DFT results

| crystal | symmetry | case | theory | density of states within about 0.4 eV of the Fermi energy [states/eV per atom] |
|---|---|---|---|---|
| Cu2ZnGeS2Te2 | Fmm2, orthorhombic | neutral Zn antisite on the Ge site (ZnGe), 32-atom cell | DFT-HSE06 | 0.202 |
| Sc5GeSe5 | P-1, triclinic | neutral Se vacancy (VSe) (site 1 of 3), 33-atom cell | r²SCAN+rVV10 | 0.384 |
| TaSi2 | P3212 | Sn substituting for Ta, 1 in 9 | DFT-PBEsol | 0.321 |
| Ca2InGaN2 | P4mm, tetragonal | Yb at the Ca position (YbCa) (site 1 of 2), 1 in 8 | optB86b-vdW | 0.110 |
| Ba4PdAg3 | Pmm2, orthorhombic | Pt at the Pd position (PtPd), 1 in 4 | TM | 0.714 |
| W2N | P63/mmc | neutral Xe interstitial, 24-atom cell | DFT-PBEsol | 0.394 |
| monoclinic TaTe2 | C2/m, monoclinic | - | M06-SX | 0.253 |
| Al5N4As | Cm, monoclinic | - | r²SCAN+SOC | 0.089 |
| Pt9Ge5As | Cmcm | far pair | r²SCAN+SOC | 0.379 |
| La4Si2Sb | I-42d, tetragonal | Ge at the Si position (GeSi), 1 in 8 | TM | 0.721 |
| HfN | P63/mmc, hexagonal | - | DFT-r2SCAN | 0.235 |
| Hf3Zr3MnSn2 | P-62m, hexagonal | As at the Sn position (AsSn), 16.7% As | DFT-r2SCAN | 0.935 |